[SCAN+rVV10] tetragonal CaLu2AlO (space group P4/mmm, no. 123): atomic volume = 19.6 Å³/atom
[DFT-HSE06] tetragonal Tl2HgSiSe4 (space group I-42m, no. 121), +3% (100) biaxial strain: computed direct band gap = 1.623 eV, energy difference ΔE with respect to the unstrained lattice = 8.228 meV atom⁻¹, mean biaxial stress (tension positive) = 1.513 GPa
[r²SCAN+D3(BJ)] trigonal VSnS3Se (space group P3m1, no. 156): computed band-gap energy = 0.00 eV
[optPBE-vdW] rhombohedral CsK2Au3Bi2 (space group R-3m, no. 166): compression modulus = 19 GPa